DFT results

Nb12ZnSn3 (Pmmm) was studied in r²SCAN, where its calculated E_g equals 0.00 eV.

Sc3As2 (Pnma) was studied in r²SCAN, where its stiffness coefficient c44 equals 65.6 GPa, its stiffness coefficient c55 equals 61.5 GPa and its stiffness coefficient c66 equals 64.8 GPa.

Within r²SCAN, ScNi4Al8 (I4/mmm) is found to have a plasma frequency ω_p of 4.36 eV, a √⟨v_F²⟩ of 5.40 ×10⁵ m/s, an interconnect figure of merit ρλ of 15.4 ×10⁻¹⁶ Ω m², a lowest free-carrier plasma energy of 4.06 eV, a largest principal value of ω_p of 4.51 eV and a resistivity–mean free path product along the best axis of 14.9 ×10⁻¹⁶ Ω m².

LiBaMg2AlSi3O10F2 (P1) was studied in r²SCAN shifted to the HSE06 gap, where its direct absorption onset at α = 1 μm⁻¹ equals 7.21 eV, its calculated absorption onset energy minus bandgap equals 0.88 eV, its direct absorption onset at α = 10 μm⁻¹ equals 8.29 eV, its direct absorption coefficient at 589 nm equals 0.00 per μm and its ideal solar cell efficiency for a 0.5 μm thick absorber with direct absorption only equals 0.0 %.

Bi3 Sc10 Te3 (P-62m, no. 189) was studied in r²SCAN, where its 3d-projected local density of states at the Fermi level per eV per scandium atom equals 0.67, its 6s-projected local density of states at the Fermi level per eV per bismuth atom equals 0.003, its 6p-projected local density of states at the Fermi level per eV per bismuth atom equals 0.060, its 5s-projected local density of states at the Fermi level per eV per tellurium atom equals 0.004 and its 5p-projected local density of states at the Fermi level per eV per tellurium atom equals 0.052.

Within r²SCAN, AgGa2Sn2 (P4/mbm) is found to have a ρ × λ (worst axis) of 12.1 ×10⁻¹⁶ Ω m².

Within r²SCAN, Ga1 Pd1 Ru2 Sc4 (R-3m, no. 166) is found to have a 3d-projected local density of states at the Fermi level per eV per scandium atom of 0.28, a 4d-projected local density of states at the Fermi level per eV per ruthenium atom of 0.26, a 4d-projected local density of states at the Fermi level per eV per palladium atom of 0.13, a 4s-projected local density of states at the Fermi level per eV per gallium atom of 0.036 and a 4p-projected local density of states at the Fermi level per eV per gallium atom of 0.38.

Within r²SCAN+rVV10 shifted to the HSE06 gap, As1 Cs1 Zn1 (P-6m2, no. 187) is found to have a calculated absorption onset energy minus bandgap of 0.10 eV, a direct absorption onset at α = 10 μm⁻¹ of 2.32 eV, a direct absorption coefficient at 589 nm of 8.8 per μm and an ideal solar cell efficiency for a 0.5 μm thick absorber with direct absorption only of 29.4 %.

AlTi4S8 (R-3m) was studied in r²SCAN, where its average net Bader charge per Al atom equals 2.30 e, its average net Bader charge per Ti atom equals 1.76 e and its average net Bader charge per S atom equals -1.17 e.

Within r²SCAN+U+rVV10, Br6 Pb1 Ti1 Tl1 (P1, no. 1) is found to have a 6s orbital population per Tl atom (occupied states) of 2.0, a centre of gravity of the occupied Tl 6s states with respect to the top of the valence band of -4.01 eV, a 6p orbital population per Tl atom (occupied states) of 0.8, a 6s orbital population per Pb atom (occupied states) of 2.0, a centre of gravity of the occupied Pb 6s states with respect to the top of the valence band of -7.39 eV and a 6p orbital population per Pb atom (occupied states) of 1.4.

Within r²SCAN, Co1 Mo2 P4 Ti1 (P-3m1, no. 164) is found to have an average net Bader charge per Ti atom of 1.42 e, an average net Bader charge per Mo atom of 0.86 e, an average net Bader charge per Co atom of 0.19 e and an average net Bader charge per P atom of -0.84 e.

Cu1 Nd1 S2 (P2_1/c, no. 14) was studied in r²SCAN, where its electron mass parallel to the b-axis equals 0.37 m0, its electron effective mass m_e* at 19° to [101] equals 0.38 m0 and its effective mass of electrons at an angle of 20° to the crystallographic a axis equals 1.2 m0.

K2CuAsBr6 (Fm-3m) was studied in r²SCAN+SOC, where its VB spin splitting equals 0.00 meV, its valence-band spin-splitting coefficient α equals 0.00 eV Å, its energy separation of the spin-split conduction bands equals 0.00 meV and its linear spin-splitting coefficient of the conduction band equals 0.00 eV Å.

Y8MgS4 (I4/m) was studied in r²SCAN+rVV10, where its plasma frequency ω_p equals 2.00 eV, its √⟨v_F²⟩ equals 2.54 ×10⁵ m/s, its interconnect figure of merit ρλ equals 33.1 ×10⁻¹⁶ Ω m², its lowest free-carrier plasma energy equals 1.95 eV, its largest principal value of ω_p equals 2.10 eV and its resistivity–mean free path product along the best axis equals 32.5 ×10⁻¹⁶ Ω m².

O3 Sr1 Tc1 (Imma, no. 74) was studied in r²SCAN, where its electron mass parallel to the b-axis equals 0.33 m0, its electron effective mass m_e* along the c direction equals 0.78 m0 and its electron mass parallel to the a-axis equals 0.80 m0.

Pd4 Te1 (Fdd2, no. 43) was studied in r²SCAN, where its volume-normalised absorption cross-section of a small spherical particle in water over 400–700 nm equals 18 μm²/μm³ and its volume-normalised absorption cross-section of a small spherical particle in water over 700–1350 nm equals 5.0 μm²/μm³.